Within GW (G0W0@PBEsol), Ga2Cu3ScO6 in P-3m1 is found to have a theoretical direct band gap of 2.979 eV. Ni5PdCu2 in I4/mmm was studied in WC (remark: doubtful: it includes the strain energy of another functional's geometry), where its formation energy from the elements equals 0.1 eV per atom. Within r²SCAN+D3(BJ), Pt3Ti2Mg in P4/mmm is found to have a theoretical VBM–CBM gap of 0.0 eV. Ga7P3As3Sb in R3m was studied in PET-MAD-S 1.6 (machine-learned potential), where its lowest Γ-point phonon frequency excluding acoustic modes (imaginary reported as negative) equals 35.84 1/cm, its κl,avg (300 K) equals 21.28 W m⁻¹ K⁻¹, its basal-plane (⊥ c) lattice thermal conductivity at T = 300 K equals 24.14 W m⁻¹ K⁻¹, its κL,c(300 K) equals 15.56 W m⁻¹ K⁻¹ and its Tr(κL)/3 at 300 K with zero isotopic mass variance equals 21.79 W m⁻¹ K⁻¹. RuLa2KO6 in C2/m was studied in HSE06 (remark: not the ground state), where its lowest Γ-point phonon frequency excluding acoustic modes (imaginary reported as negative) equals 61.80 1/cm. Al3GaInSb5 in Imm2 was studied in PET-OMat-S (machine-learned potential), where its formation energy from the elements equals -0.1 eV per atom. AuKCsP in P21/m (at p = 1 GPa) was studied in PBEsol (remark: doubtful), where its static dielectric constant ε0 equals 13. zincblende cadmium(II) sulfide in F-43m ([001] axis strained uniaxially by +2%) was studied in PBEsol, where its E_strain equals 0.883 meV atom⁻¹ and its σ_uniaxial (tensile > 0) equals 0.591 GPa.